DFT results

We ran r²SCAN+rVV10 on the etch step (*Si)2(*SiH)SiBr + HF(g) → (*Si)2SiBrF + *SiH2 (HF breaking the Si-Si dimer bond) on Si(100)-(2×1), with one H on each dimer atom (1.18 nm² cell) (remark: this method missed its lab check on barriers) and found that its activation barrier (from the adsorbed state) is 1.73 eV, its transition-state energy (relative to the separated reactants) is 1.38 eV and its reverse barrier is 2.59 eV. When molecular H2 trapped interstitially in an amorphous In/Ga/Zn oxide, In:Ga:Zn = 2:2:1 (mean over sites beside voids) is calculated with DD-PBE0 (remark: a learned potential made the glass; not checked against measurements), the lowest single-hop barrier (charge 0, H2 moves to another place) is 0.71 eV and the lowest single-hop barrier (charge 0, from H2 to one H on metal and a hydroxyl) is 0.71 eV. We ran LDA on r²SCAN+rVV10 geometries on an unsupported 5-cation-layer (110) slab cleaved from ferroelectric o-HfO2 (Pca21) (polar axis c, bare) (remark: not checked against measurements) and found that its surface energy (mean of both faces) is 2.02 J/m2, its energy relative to the bulk monoclinic (P21/c) phase is 970.4 meV per cation, its energy of the crystal that it was cut from relative to the bulk monoclinic (P21/c) phase is 48.6 meV per cation and its magnitude of the difference between its faces' vacuum levels is 0.10 eV. When an In atom (with a share of the trapped electrons; neighbours O at 2.11, 2.14 and 2.37 Å; nearest metal In at 3.08 Å; 1.81 Å from the defect) at an O vacancy (charge 0; the missing O was bonded to 2 In and 1 Ga; nearest metals In at 1.7 Å, In at 1.8 Å, Ga at 2.4 Å, Ga at 3.5 Å and In at 3.7 Å) in amorphous InGaZnO4 quenched at 270 K/ps is calculated with r²SCAN ΔSCF (remark: not checked against measurements; a learned potential made the glass; includes a lasting rearrangement of the glass), the core-level In 3d binding-energy shift (relative to its element's mean in the defect-free film) is -0.11 eV. When the band of the Si-O stretch of O bonded to two Al and Si (mixed with the skeletal bend at Si bonded to two C, N and O; one mode per cell) at the reacting site after the step O-H* + SiMe2(NMe2)2 → O-SiMe2(NMe2)* + HNMe2 on hydroxylated α-Al2O3(0001) slab bearing 15.3 bridging OH per square nanometer of surface (1.4 nm² cell) is calculated with r²SCAN+rVV10 (remark: such values missed their lab check in r2SCAN+rVV10; the product may have lower forms), the harmonic wavenumber is 919 cm-1 and the harmonic wavenumber with D in place of H is 906 cm-1. We ran PBE0-D3(BJ)/SMD//B3LYP-D4 on H3PO4 attack on an In(OH)2(H2O)-OIn(OH)2(H2O) cluster representing In2O3 with In–O bond rupture in aqueous medium (3 further explicit waters, etchant at 1 mol/L, a path on which the metal first binds the new group) (remark: this method missed its lab check; includes the metal's uptake of water; the metal may hold too few waters; forms with a further bridge, which can be much lower, were left out) and found that its Gibbs energy of the reactant complex relative to the separated reactants (25 °C) is -79.3 kJ/mol, its Gibbs energy of the first transition state relative to the separated reactants (In-O forms, 25 °C) is -52.9 kJ/mol, its Gibbs energy of the first intermediate relative to the separated reactants (with the bond whole and a new group other than water on the metal, 25 °C) is -64.9 kJ/mol, its Gibbs energy of the second intermediate relative to the separated reactants (with the bond whole and a new group other than water on the metal, 25 °C) is -92.0 kJ/mol, its Gibbs energy of the third transition state relative to the separated reactants (In-O forms, 25 °C) is -76.1 kJ/mol and its Gibbs energy of the third intermediate relative to the separated reactants (with the bond whole and a new group other than water on the metal, 25 °C) is -96.0 kJ/mol. When perovskite SrTiO3 with 2 N for O and 1 O vacancy in 8 formula units (lowest arrangement found, stress-free, space group Pm, pseudocubic axes a ≤ b ≤ c) is calculated with PBEsol on r²SCAN+rVV10 geometries (remark: this method missed its lab check), the optical permittivity along a is 6.22, the optical permittivity along b is 6.27 and the optical permittivity along c is 6.44. When a Si atom (bonded to 1 O at 1.59 Å and 3 N at 1.67 to 1.93 Å; 0.0 Å from the defect's centre; 1.9 Å into the amorphous Si3N4 from the interface) at a Si dangling bond (backed by two N and one O) (charge +1; 1.9 Å into the amorphous Si3N4 from the interface) in a stack of SiO2/Si3N4 interface is calculated with HSE06 ΔSCF (remark: atoms' shifts narrowly missed their lab check; one small model of the interface; the frozen core made Si's shifts 12% too large in test molecules), the core-level Si 2p binding-energy shift (relative to the mean line inside the amorphous Si3N4 without the defect) is 1.50 eV.